Simulation summary

Within PBEsol ΔSCF on r2SCAN+rVV10 geometries, an O atom (bonded to C, and to Hf of the surface) of intact adsorbed acetone on clean m-HfO₂(1̄11) (surface concentration Γ = 0.76 nm⁻²) (remark: its lab check passed, but had no case like this; a bond of the surface opens) is found to have an O 1s core-level binding energy (CLBE, from the surface's pre-adsorption vacuum level, aligned to one measured peak) of 535.99 eV and an O 1s CLS relative to the substrate component of 0.33 eV.
An O atom (in C3H9O4Si; bonded to 2 O) of the adsorbed product of the step O-SiMe2(OMe)* + O3 → O-SiMe(OMe)(OOOMe)* (earlier: SiMe2(OMe)2 binds at O-H and loses OMe as MeOH) on α-cristobalite SiO2(101) with 4.9 single silanols per nm² (coverage 0.61 per nm²) was studied in HSE06 ΔSCF on r2SCAN+rVV10 geometries (remark: its lab check passed, but had no case like this; the product may have lower forms; less sure, as electrons probably drifted into a level that the hole pulls down), where its O 1s core-level binding energy (CLBE, from the surface's pre-adsorption vacuum level, aligned to one measured peak) equals 541.06 eV and its O 1s CLS relative to the substrate component equals 3.11 eV.